Relaxed structures from a DFT study of these cases:
- a Ge dangling bond (backed by three Ge) with B in place of the Ge near the interface of GeO2 on Ge(001)
- a Ge dangling bond (backed by three Ge) near the interface of GeO2 on Ge(001)

They can include metastable forms and reference structures, such as a clean host or a free molecule. Learned potentials proposed many of the starting structures, and made any amorphous part.

A periodic cell (BGe123H5O63, charge -2), relaxed in r2SCAN:
192
Lattice="11.3532 0 0 0 11.3532 0 0.4811 -0.3806 28.5721" pbc="T T T"
O 5.011 4.823 0.108
H 4.361 9.28 0.059
O 5.779 0.574 0.559
O 3.165 2.825 0.809
O 8.582 8.224 0.779
H 11.138 5.406 0.995
Ge 7.204 1.363 1.303
Ge 2.03 7.436 1.278
Ge 9.762 9.467 1.324
Ge 1.974 1.647 1.437
Ge 4.28 4.024 1.517
Ge 10.18 4.348 1.537
Ge 3.866 9.163 1.484
Ge 7.458 7.111 1.665
Ge 2.937 5.627 2.748
Ge 0.195 8.388 2.662
Ge 3.058 11.175 2.696
Ge 8.595 11.183 2.651
Ge 0.183 2.738 2.759
Ge 5.916 2.78 2.833
Ge 5.736 8.35 2.855
Ge 8.746 5.591 3.033
Ge 10.069 1.252 4.094
Ge 1.527 9.878 4.146
Ge 4.486 1.245 4.164
Ge 1.551 4.189 4.204
Ge 7.184 9.849 4.181
Ge 7.264 4.157 4.322
Ge 4.401 6.898 4.276
Ge 10.223 7.038 4.28
Ge 3.021 2.715 5.543
Ge 8.707 2.675 5.612
Ge 2.962 8.412 5.576
Ge 8.678 8.446 5.58
Ge 0.114 11.244 5.597
Ge 5.815 5.532 5.719
Ge 0.202 5.57 5.701
Ge 5.846 11.241 5.67
Ge 1.571 1.321 6.984
Ge 7.273 7.013 7.027
Ge 4.395 9.803 7.037
Ge 7.281 1.291 7.069
Ge 4.399 4.089 7.079
Ge 10.102 4.122 7.05
Ge 1.617 6.998 7.08
Ge 10.07 9.832 7.057
Ge 2.967 -0.112 8.422
Ge 8.666 5.563 8.432
Ge 0.179 2.712 8.461
Ge 5.845 2.69 8.474
Ge 3.015 5.557 8.491
Ge 0.154 8.398 8.455
Ge 5.837 8.395 8.464
Ge 8.672 11.234 8.502
Ge 4.391 1.278 9.867
Ge 10.117 1.294 9.9
Ge 1.588 4.13 9.9
Ge 7.255 4.153 9.858
Ge 4.451 6.964 9.918
Ge 10.084 6.968 9.867
Ge 1.575 9.819 9.872
Ge 7.237 9.812 9.913
Ge 5.762 -0.147 11.312
Ge 11.523 -0.145 11.314
Ge 3.005 2.7 11.313
Ge 8.695 2.761 11.258
Ge 5.849 5.513 11.329
Ge 11.5 5.55 11.287
Ge 3.025 8.427 11.294
Ge 8.666 8.365 11.302
Ge 7.197 1.367 12.594
Ge 1.635 1.225 12.73
Ge 10.11 4.135 12.738
Ge 1.59 6.982 12.658
Ge 7.246 6.951 12.733
Ge 10.094 9.784 12.734
Ge 4.425 4.099 12.784
Ge 4.381 9.812 12.833
Ge 8.553 -0.081 13.954
Ge 11.571 2.658 14.062
Ge 2.974 5.581 14.113
Ge 8.691 5.575 14.137
Ge 5.839 2.629 14.209
Ge 5.819 8.366 14.192
Ge 11.589 8.361 14.152
Ge 3.037 -0.102 14.343
Ge 10.065 1.216 15.357
Ge 1.659 4.052 15.495
Ge 7.27 4.138 15.542
Ge 7.136 9.981 15.483
Ge 4.264 7.046 15.63
Ge 10.157 6.952 15.566
Ge 1.605 9.73 15.746
Ge 4.702 1.067 15.833
Ge 9.094 8.959 16.546
B 5.758 10.878 16.631
Ge 10.9 10.72 16.693
Ge 8.95 2.847 16.773
Ge 5.643 5.444 16.837
Ge 3.405 2.94 16.917
Ge 11.357 5.22 16.869
O 10.12 4.038 17.345
Ge 3.044 8.451 17.35
O 4.521 4.218 17.506
O 6.456 6.397 18.123
H 0.594 5.643 18.199
O 8.458 8.777 18.203
Ge 4.911 9.901 18.195
O 10.805 0.118 18.329
O 8.436 2.114 18.32
O 2.472 2.522 18.384
O 2.191 7.448 18.676
O 4.083 -0.185 19.155
O 10.745 7.482 19.403
O 6.769 3.918 19.541
O 5.647 8.835 19.467
Ge 6.405 7.271 19.64
Ge 9.248 8.371 19.692
Ge 8.26 3.005 19.796
Ge 1.027 8.017 19.843
O 1.143 9.763 19.75
Ge 11.082 10.786 19.896
Ge 2.623 2.97 20.054
O 9.659 3.985 20.162
O 3.866 4.17 20.29
O 7.984 7.44 20.444
O 9.74 9.834 20.538
O 1.167 3.782 20.555
Ge 5.53 4.467 20.665
Ge 4.022 0.237 20.823
O 5.623 6.203 20.83
O 11.461 0.766 20.933
O 2.884 1.543 21.029
O 8.049 1.946 21.174
Ge 10.962 3.898 21.313
O 5.608 0.726 21.379
O 1.279 7.611 21.536
O 3.547 10.22 21.797
Ge 6.567 1.981 22.104
O 10.874 5.433 22.109
O 5.901 3.604 22.158
Ge 11.231 1.103 22.627
O 10.683 2.756 22.606
O 5.713 8.434 22.56
Ge 0.427 6.735 22.789
Ge 4.429 9.519 23.117
O 10.067 -0.017 23.238
O 3.405 2.844 23.583
O 10.451 7.571 23.629
O 1.289 0.976 23.661
O 7.704 6.428 23.7
O 6.95 1.589 23.752
Ge 6.119 7.196 23.755
O 4.668 6.167 23.936
O 1.695 6.256 23.911
H 3.881 3.598 23.95
O 3.226 8.649 24.046
O 5.007 10.834 24.123
Ge 3.184 6.969 24.527
Ge 6.534 0.137 24.618
Ge 2.102 2.232 24.564
Ge 9.239 6.729 24.602
O 7.901 10.394 24.589
Ge 9.503 -0.252 24.88
O 0.992 3.541 24.874
O 10.032 5.244 25.098
O 6.027 8.238 25.175
O 10.423 9.806 25.586
H 9.483 1.012 25.713
O 2.811 1.516 25.994
Ge 11.242 4.316 25.967
O 8.731 7.626 26.032
O 6.39 0.686 26.276
O 3.095 6.763 26.265
O 1.671 10.213 26.445
Ge 7.088 8.011 26.531
O 10.387 3.016 26.789
O 11.801 7.743 26.871
Ge 11.508 9.459 26.882
Ge 2.649 0.156 27.063
O 0.872 5.123 27.177
O 6.388 6.609 27.292
Ge 1.738 6.654 27.407
O 4.184 10.753 27.44
O 6.917 9.467 27.486
Ge 5.925 10.936 27.538
O 8.12 4.356 27.644
Ge 9.356 3.227 28.211
O 10.825 9.916 28.43
O 1.78 0.664 28.491
O 8.595 1.652 28.497
Ge 6.954 5.411 28.45

A periodic cell (BGe123H5O63, charge -1, net moment 1 μB), relaxed in r2SCAN:
192
Lattice="11.3532 0 0 0 11.3532 0 0.4811 -0.3806 28.5721" pbc="T T T"
O 5.009 4.823 0.112
H 4.362 9.278 0.068
O 5.781 0.571 0.561
O 3.161 2.82 0.82
O 8.575 8.222 0.788
H 11.144 5.414 1.013
Ge 7.205 1.359 1.302
Ge 2.03 7.435 1.278
Ge 9.757 9.466 1.321
Ge 1.969 1.641 1.439
Ge 4.279 4.02 1.517
Ge 10.181 4.35 1.536
Ge 3.865 9.162 1.491
Ge 7.451 7.105 1.664
Ge 2.936 5.625 2.747
Ge 0.192 8.385 2.66
Ge 3.049 11.169 2.709
Ge 8.591 11.179 2.653
Ge 0.177 2.736 2.76
Ge 5.912 2.774 2.833
Ge 5.731 8.343 2.866
Ge 8.74 5.586 3.032
Ge 10.064 1.249 4.094
Ge 4.485 1.242 4.167
Ge 1.548 4.184 4.2
Ge 7.181 9.847 4.184
Ge 1.52 9.867 4.154
Ge 7.257 4.153 4.321
Ge 4.391 6.893 4.283
Ge 10.215 7.033 4.276
Ge 3.016 2.71 5.545
Ge 8.703 2.672 5.612
Ge 2.956 8.407 5.589
Ge 8.673 8.443 5.582
Ge 0.105 11.239 5.598
Ge 5.808 5.526 5.719
Ge 0.196 5.566 5.698
Ge 5.843 11.237 5.675
Ge 1.563 1.313 6.981
Ge 10.097 4.118 7.047
Ge 7.265 7.007 7.024
Ge 4.39 9.8 7.04
Ge 7.279 1.291 7.072
Ge 4.393 4.083 7.08
Ge 1.605 6.989 7.086
Ge 10.063 9.829 7.059
Ge 8.66 5.561 8.428
Ge 2.961 11.239 8.422
Ge 0.175 2.709 8.457
Ge 5.84 2.689 8.481
Ge 3.007 5.547 8.497
Ge 0.142 8.393 8.463
Ge 5.832 8.391 8.464
Ge 8.669 11.232 8.509
Ge 4.385 1.275 9.868
Ge 10.118 1.295 9.902
Ge 1.577 4.12 9.905
Ge 7.253 4.155 9.861
Ge 4.443 6.96 9.913
Ge 10.069 6.962 9.872
Ge 1.57 9.814 9.868
Ge 7.229 9.809 9.913
Ge 11.523 -0.151 11.318
Ge 5.759 -0.146 11.308
Ge 3.006 2.696 11.321
Ge 8.694 2.763 11.262
Ge 5.84 5.515 11.334
Ge 11.49 5.546 11.289
Ge 3.015 8.419 11.289
Ge 8.655 8.368 11.31
Ge 7.194 1.366 12.59
Ge 1.626 1.229 12.739
Ge 10.103 4.138 12.748
Ge 1.58 6.979 12.656
Ge 7.232 6.954 12.743
Ge 10.09 9.783 12.731
Ge 4.418 4.102 12.783
Ge 4.374 9.809 12.814
Ge 8.557 -0.078 13.946
Ge 11.565 2.663 14.086
Ge 2.963 5.579 14.11
Ge 11.576 8.358 14.146
Ge 5.835 2.636 14.196
Ge 8.681 5.579 14.156
Ge 5.805 8.366 14.189
Ge 3.012 -0.115 14.323
Ge 10.053 1.218 15.363
Ge 1.656 4.058 15.506
Ge 7.26 4.134 15.546
Ge 7.155 9.969 15.468
Ge 4.261 7.028 15.628
Ge 10.151 6.957 15.577
Ge 1.573 9.741 15.736
Ge 4.664 1.08 15.792
Ge 9.096 8.965 16.563
B 5.767 10.894 16.622
Ge 10.887 10.733 16.708
Ge 8.938 2.848 16.777
Ge 5.644 5.441 16.845
Ge 3.402 2.946 16.923
Ge 11.356 5.229 16.885
O 10.108 4.049 17.321
Ge 3.033 8.464 17.32
O 4.522 4.217 17.511
O 6.461 6.413 18.108
H 0.582 5.63 18.226
O 8.447 8.806 18.213
Ge 4.897 9.893 18.191
O 10.8 0.128 18.34
O 8.427 2.116 18.32
O 2.481 2.507 18.384
O 2.176 7.471 18.625
O 4.119 -0.17 19.147
O 10.745 7.503 19.367
O 6.784 3.936 19.541
O 5.646 8.835 19.453
Ge 6.407 7.272 19.637
Ge 9.248 8.382 19.695
O 1.151 9.774 19.733
Ge 8.267 3.012 19.801
Ge 1.025 8.03 19.821
Ge 11.089 10.795 19.907
Ge 2.631 2.961 20.057
O 9.682 3.974 20.143
O 3.878 4.156 20.28
O 7.986 7.441 20.437
O 1.178 3.781 20.547
O 9.753 9.834 20.548
Ge 5.536 4.468 20.667
Ge 4.041 0.238 20.823
O 5.614 6.207 20.815
O 11.47 0.771 20.942
O 2.888 1.53 21.024
O 8.059 1.957 21.18
Ge 10.974 3.898 21.309
O 5.623 0.74 21.371
O 1.285 7.601 21.503
O 3.572 10.208 21.777
Ge 6.577 1.989 22.112
O 10.88 5.44 22.088
O 5.911 3.613 22.16
Ge 11.237 1.109 22.637
O 10.697 2.765 22.608
O 5.728 8.429 22.558
Ge 0.436 6.738 22.774
Ge 4.444 9.516 23.11
O 10.068 -0.009 23.24
O 3.417 2.833 23.587
O 10.464 7.573 23.619
O 1.293 0.978 23.672
O 7.717 6.43 23.702
O 6.957 1.592 23.758
Ge 6.132 7.197 23.76
H 3.891 3.593 23.946
O 4.68 6.169 23.941
O 1.708 6.262 23.891
O 3.236 8.652 24.037
O 5.016 10.838 24.11
Ge 3.193 6.973 24.52
Ge 6.54 0.137 24.618
Ge 2.113 2.232 24.573
Ge 9.253 6.734 24.6
O 7.907 10.394 24.592
Ge 9.508 -0.252 24.883
O 1.011 3.549 24.883
O 10.053 5.252 25.1
O 6.038 8.244 25.176
O 10.433 9.804 25.581
H 9.489 1.008 25.722
O 2.817 1.513 26.004
Ge 11.255 4.32 25.972
O 8.743 7.628 26.033
O 6.391 0.682 26.277
O 3.094 6.772 26.26
Ge 7.099 8.013 26.53
O 1.677 10.204 26.453
O 10.396 3.02 26.793
O 11.797 7.743 26.896
Ge 11.508 9.461 26.886
Ge 2.654 0.149 27.066
O 0.882 5.124 27.19
O 6.395 6.608 27.287
Ge 1.744 6.658 27.405
O 6.919 9.461 27.497
O 4.187 10.747 27.452
Ge 5.928 10.932 27.538
O 8.122 4.352 27.649
Ge 9.362 3.227 28.21
Ge 6.952 5.409 28.444
O 10.815 9.919 28.431
O 1.782 0.651 28.497
O 8.605 1.651 28.507

A periodic cell (BGe123H5O63), relaxed in r2SCAN:
192
Lattice="11.3532 0 0 0 11.3532 0 0.4811 -0.3806 28.5721" pbc="T T T"
O 5.007 4.83 0.121
H 4.371 9.281 0.079
O 5.778 0.576 0.567
O 3.159 2.826 0.83
O 8.57 8.228 0.798
H 11.145 5.42 1.021
Ge 7.201 1.364 1.305
Ge 2.031 7.44 1.279
Ge 9.754 9.472 1.323
Ge 1.966 1.646 1.442
Ge 4.278 4.026 1.524
Ge 10.18 4.355 1.539
Ge 3.866 9.167 1.499
Ge 7.446 7.11 1.67
Ge 0.191 8.391 2.661
Ge 3.048 11.175 2.714
Ge 8.589 11.186 2.657
Ge 0.176 2.742 2.765
Ge 5.912 2.779 2.837
Ge 2.935 5.633 2.752
Ge 5.729 8.348 2.878
Ge 8.739 5.59 3.035
Ge 10.061 1.255 4.097
Ge 4.485 1.248 4.172
Ge 1.547 4.191 4.205
Ge 1.518 9.871 4.159
Ge 7.181 9.856 4.191
Ge 7.256 4.159 4.325
Ge 4.386 6.898 4.291
Ge 10.214 7.039 4.278
Ge 3.015 2.715 5.548
Ge 8.701 2.679 5.616
Ge 2.951 8.412 5.596
Ge 8.672 8.449 5.585
Ge 0.103 11.244 5.6
Ge 5.805 5.532 5.723
Ge 0.194 5.573 5.703
Ge 5.843 11.246 5.685
Ge 1.561 1.318 6.981
Ge 7.262 7.013 7.024
Ge 4.388 9.806 7.043
Ge 7.281 1.304 7.083
Ge 4.391 4.089 7.084
Ge 10.094 4.124 7.051
Ge 1.599 6.994 7.096
Ge 10.061 9.837 7.062
Ge 2.959 -0.108 8.421
Ge 8.657 5.569 8.429
Ge 8.672 -0.113 8.517
Ge 0.175 2.714 8.458
Ge 5.839 2.705 8.492
Ge 3.004 5.549 8.502
Ge 5.83 8.396 8.464
Ge 11.486 8.399 8.471
Ge 4.382 1.281 9.865
Ge 10.125 1.304 9.91
Ge 1.572 4.123 9.911
Ge 7.254 4.175 9.874
Ge 4.442 6.963 9.913
Ge 10.059 6.966 9.88
Ge 1.568 9.82 9.868
Ge 7.227 9.815 9.912
Ge 5.759 -0.137 11.3
Ge 11.531 -0.147 11.328
Ge 3.011 2.702 11.323
Ge 8.698 2.776 11.265
Ge 11.482 5.549 11.292
Ge 3.002 8.411 11.283
Ge 8.648 8.382 11.319
Ge 5.835 5.536 11.354
Ge 7.192 1.375 12.579
Ge 1.569 6.981 12.661
Ge 10.091 9.788 12.731
Ge 1.626 1.248 12.752
Ge 4.413 4.109 12.785
Ge 10.098 4.149 12.76
Ge 7.234 6.978 12.775
Ge 4.363 9.813 12.788
Ge 8.57 -0.055 13.93
Ge 11.561 2.675 14.108
Ge 2.949 5.574 14.107
Ge 5.841 2.645 14.184
Ge 8.678 5.585 14.18
Ge 5.754 8.378 14.203
Ge 11.559 8.354 14.151
Ge 2.988 -0.151 14.308
Ge 10.048 1.226 15.374
Ge 1.649 4.069 15.524
Ge 7.2 9.977 15.455
Ge 7.257 4.13 15.552
Ge 4.249 6.996 15.638
Ge 10.152 6.952 15.602
Ge 1.538 9.742 15.742
Ge 4.636 1.097 15.756
Ge 9.105 8.959 16.595
B 5.74 10.862 16.575
Ge 10.869 10.749 16.729
Ge 8.927 2.847 16.788
Ge 3.384 2.946 16.938
Ge 11.355 5.229 16.921
Ge 5.649 5.426 16.857
O 10.102 4.045 17.32
Ge 2.997 8.439 17.29
O 4.529 4.194 17.512
O 6.463 6.423 18.095
O 8.431 8.839 18.232
Ge 4.857 9.85 18.192
O 8.399 2.114 18.322
H 0.574 5.611 18.27
O 10.77 0.134 18.356
O 2.478 2.485 18.389
O 2.174 7.488 18.622
O 4.173 -0.156 19.124
O 10.74 7.529 19.335
O 5.644 8.824 19.438
O 6.795 3.952 19.548
Ge 6.404 7.257 19.64
Ge 9.241 8.39 19.708
O 1.145 9.792 19.713
Ge 8.269 3.014 19.811
Ge 1.014 8.049 19.821
Ge 11.081 10.805 19.926
Ge 2.632 2.94 20.069
O 9.7 3.959 20.123
O 3.887 4.129 20.266
O 7.983 7.432 20.435
O 1.182 3.766 20.542
O 9.755 9.831 20.571
Ge 5.536 4.458 20.675
Ge 4.066 0.228 20.815
O 5.591 6.201 20.801
O 11.461 0.78 20.956
O 2.888 1.495 21.012
O 8.07 1.966 21.193
O 5.642 0.757 21.342
Ge 10.979 3.899 21.309
O 1.271 7.622 21.497
O 3.608 10.176 21.735
O 10.885 5.458 22.049
Ge 6.586 1.99 22.124
O 5.915 3.614 22.169
O 10.694 2.78 22.615
O 5.743 8.412 22.556
Ge 11.226 1.12 22.655
Ge 0.433 6.742 22.773
Ge 4.457 9.5 23.098
O 10.05 0.01 23.252
O 3.408 2.834 23.578
O 10.459 7.572 23.616
O 1.29 0.98 23.673
O 7.721 6.423 23.712
O 6.957 1.587 23.765
Ge 6.137 7.19 23.774
O 4.683 6.165 23.944
O 1.712 6.26 23.874
H 3.903 3.573 23.954
O 3.238 8.647 24.017
O 5.018 10.841 24.076
Ge 3.193 6.971 24.515
Ge 6.536 0.128 24.622
Ge 2.115 2.229 24.578
Ge 9.256 6.734 24.61
O 7.904 10.389 24.604
Ge 9.503 -0.252 24.898
O 1.012 3.544 24.89
O 10.067 5.256 25.098
O 6.038 8.247 25.181
O 10.44 9.802 25.576
H 9.483 1.001 25.747
O 2.825 1.505 26.003
Ge 11.259 4.319 25.979
O 8.744 7.631 26.039
O 6.372 0.678 26.277
O 3.087 6.779 26.254
Ge 7.1 8.018 26.536
O 1.679 10.198 26.465
O 10.394 3.023 26.799
O 11.789 7.741 26.908
Ge 11.505 9.46 26.89
Ge 2.652 0.148 27.072
O 0.887 5.123 27.197
O 6.393 6.614 27.293
Ge 1.743 6.66 27.404
O 6.919 9.466 27.504
O 4.182 10.744 27.469
Ge 5.923 10.932 27.546
O 8.121 4.359 27.657
Ge 9.359 3.231 28.214
Ge 6.949 5.415 28.448
O 10.805 9.924 28.432
O 1.779 0.659 28.5
O 8.603 1.656 28.514

A periodic cell (BGe123H5O63), relaxed in HSE06:
192
Lattice="11.3532 0 0 0 11.3532 0 0.4811 -0.3806 28.5721" pbc="T T T"
H 4.344 9.303 0.092
O 5.005 4.847 0.154
O 5.795 0.559 0.555
O 8.573 8.239 0.829
O 3.155 2.83 0.864
H 11.163 5.42 1.034
Ge 7.195 1.352 1.315
Ge 2.026 7.435 1.292
Ge 9.758 9.476 1.344
Ge 1.965 1.648 1.457
Ge 4.274 4.029 1.54
Ge 10.187 4.361 1.548
Ge 3.856 9.169 1.518
Ge 7.448 7.114 1.675
Ge 0.188 8.386 2.674
Ge 3.039 11.175 2.732
Ge 8.585 11.186 2.673
Ge 0.172 2.741 2.773
Ge 5.906 2.77 2.844
Ge 2.931 5.634 2.764
Ge 5.727 8.347 2.885
Ge 8.736 5.59 3.04
Ge 10.059 1.255 4.105
Ge 4.481 1.246 4.183
Ge 1.543 4.19 4.212
Ge 1.512 9.867 4.168
Ge 7.176 9.854 4.199
Ge 7.253 4.154 4.326
Ge 4.383 6.899 4.298
Ge 10.211 7.037 4.287
Ge 3.012 2.715 5.551
Ge 8.699 2.679 5.619
Ge 2.949 8.412 5.601
Ge 8.668 8.447 5.588
Ge 0.098 11.242 5.605
Ge 5.803 5.528 5.723
Ge 0.191 5.571 5.708
Ge 5.839 11.244 5.692
Ge 1.558 1.317 6.981
Ge 7.26 7.01 7.022
Ge 4.384 9.804 7.046
Ge 7.279 1.304 7.084
Ge 4.388 4.088 7.084
Ge 10.091 4.123 7.054
Ge 1.597 6.994 7.097
Ge 10.056 9.835 7.064
Ge 2.955 -0.108 8.42
Ge 8.654 5.57 8.428
Ge 8.669 -0.115 8.517
Ge 0.173 2.712 8.456
Ge 5.837 2.704 8.491
Ge 3.002 5.547 8.5
Ge 5.829 8.393 8.461
Ge 11.482 8.398 8.469
Ge 4.379 1.28 9.862
Ge 10.123 1.302 9.906
Ge 1.57 4.121 9.906
Ge 7.25 4.176 9.87
Ge 4.44 6.961 9.907
Ge 10.056 6.966 9.878
Ge 1.564 9.82 9.864
Ge 7.224 9.812 9.907
Ge 5.756 -0.14 11.292
Ge 11.527 -0.148 11.323
Ge 3.008 2.701 11.318
Ge 8.696 2.776 11.257
Ge 5.832 5.535 11.348
Ge 11.481 5.547 11.284
Ge 3 8.41 11.272
Ge 8.646 8.383 11.316
Ge 7.191 1.372 12.565
Ge 1.569 6.98 12.648
Ge 1.624 1.244 12.744
Ge 10.098 4.147 12.749
Ge 10.09 9.788 12.728
Ge 4.411 4.108 12.778
Ge 7.228 6.979 12.766
Ge 4.36 9.81 12.776
Ge 8.568 -0.052 13.923
Ge 11.56 2.674 14.096
Ge 2.946 5.576 14.097
Ge 11.562 8.354 14.135
Ge 5.84 2.64 14.167
Ge 8.675 5.583 14.162
Ge 5.75 8.379 14.192
Ge 2.985 -0.156 14.294
Ge 10.044 1.234 15.366
Ge 7.194 9.977 15.441
Ge 1.645 4.069 15.511
Ge 7.254 4.126 15.53
Ge 4.246 6.999 15.626
Ge 10.151 6.953 15.575
Ge 4.625 1.1 15.731
Ge 1.534 9.74 15.725
Ge 9.109 8.961 16.566
B 5.723 10.858 16.557
Ge 10.869 10.751 16.709
Ge 8.922 2.855 16.78
Ge 5.648 5.421 16.832
Ge 3.382 2.943 16.913
Ge 11.346 5.233 16.899
O 10.085 4.065 17.291
Ge 2.987 8.435 17.276
O 4.535 4.182 17.467
O 6.469 6.397 18.073
H 0.573 5.622 18.242
O 8.453 8.822 18.203
Ge 4.843 9.841 18.178
O 10.79 0.111 18.344
O 8.401 2.126 18.311
O 2.504 2.467 18.369
O 2.163 7.483 18.597
O 4.199 -0.172 19.133
O 10.74 7.517 19.331
O 5.655 8.8 19.382
O 6.808 3.951 19.551
Ge 6.41 7.242 19.605
Ge 9.244 8.38 19.683
O 1.141 9.764 19.701
Ge 8.275 3.013 19.804
Ge 1.013 8.028 19.806
Ge 11.091 10.787 19.912
Ge 2.646 2.929 20.043
O 9.711 3.939 20.122
O 3.901 4.111 20.236
O 7.982 7.428 20.397
O 1.185 3.735 20.507
O 9.758 9.821 20.536
Ge 5.539 4.457 20.656
Ge 4.087 0.225 20.816
O 5.589 6.195 20.76
O 11.497 0.736 20.957
O 2.92 1.499 20.993
O 8.064 1.973 21.183
O 5.649 0.768 21.348
Ge 10.997 3.876 21.292
O 1.258 7.599 21.477
O 3.639 10.181 21.745
Ge 6.59 2.002 22.12
O 5.918 3.618 22.146
O 10.924 5.421 22.052
Ge 11.276 1.099 22.647
O 10.723 2.746 22.583
O 5.739 8.39 22.561
Ge 0.437 6.728 22.763
Ge 4.476 9.495 23.104
O 10.131 -0.023 23.268
O 3.426 2.88 23.624
O 10.455 7.533 23.605
O 1.342 1.006 23.656
O 7.716 6.406 23.709
O 6.948 1.606 23.761
Ge 6.136 7.171 23.772
O 1.723 6.277 23.86
H 3.911 3.62 24.001
O 4.679 6.161 23.957
O 3.264 8.644 24.027
O 5.058 10.826 24.072
Ge 3.196 6.972 24.519
Ge 6.555 0.145 24.618
Ge 2.13 2.249 24.593
Ge 9.248 6.71 24.601
O 7.929 10.425 24.582
Ge 9.531 -0.252 24.895
O 0.999 3.531 24.913
O 10.059 5.246 25.113
O 6.051 8.226 25.17
O 10.415 9.806 25.636
H 9.519 1.02 25.717
O 2.821 1.521 26.019
Ge 11.25 4.314 25.992
O 8.731 7.611 26.019
O 6.384 0.666 26.275
O 3.072 6.773 26.253
Ge 7.099 8.004 26.529
O 1.659 10.242 26.465
O 10.387 3.031 26.82
Ge 11.513 9.477 26.919
O 0.466 7.769 26.951
Ge 2.658 0.162 27.079
O 0.871 5.138 27.195
O 6.405 6.607 27.296
Ge 1.746 6.656 27.415
O 6.898 9.452 27.483
O 4.187 10.755 27.454
Ge 5.925 10.925 27.539
O 8.109 4.34 27.694
Ge 9.358 3.227 28.233
O 1.801 0.661 28.514
Ge 6.946 5.415 28.456
O 10.835 9.925 28.469
O 8.621 1.657 28.556
